Computed values

Calculations on Hg2AsF in R-3m (pressure: 10 GPa) with DFT (LDA) yield a volume of 16.0 Å³/atom.

With DFT-PBE, we obtain for Ag2InSn in P-6m2 (+1.5% uniaxial strain along [0001]) a volume of 22.3 Å³/atom.

With DFT-r2SCAN, we obtain for MoPdSi in F-43m a volume of 17.1 Å³/atom.

Calculations on BiMnS3 in C2/m with rev-vdW-DF2 yield a volume of 21.7 Å³/atom.